Crystal & Symmetry & Case & Functional & Theoretical bandgap energy [eV] \\
\hline
Ba$_2$ThSnO$_6$ & R-3 & NM calculation & DFT-r2SCAN & 4.86 \\
tetragonal KNbO$_3$ & - & - & DD-r²SCANH with spin-orbit coupling & 3.57 \\
Ba$_2$NiC$_2$Te & P2/c & - & r²SCAN+rVV10 & 0.48 \\
Cs2KAlAs2 & Ibam & - & r²SCAN+rVV10 & 1.25 \\